Computed values

PBEsol ΔSCF on r2SCAN geometries gives Ca on Zr's site next to Nb on Zr's site in monoclinic ZrO2 (space group P21/c) (charge -1, atom: Ca with 7 O at 2.20 to 2.38 Å, part of the defect) (remark: such values missed their lab check, which had only other elements) a Ca 2p core-level shift with respect to Ca_Zr in the -2 charge state of 0.28 eV. PBEsol ΔSCF on r2SCAN geometries gives the Ca-Hf pair (CaAl–HfAl) in corundum (Al₂O₃) (charge 0, atom: Ca with 6 O at 2.06 to 2.36 Å, part of the defect) (remark: such values missed their lab check, which had only other elements) a Ca 2p core-level shift with respect to Ca_Al in the -1 charge state of 0.58 eV.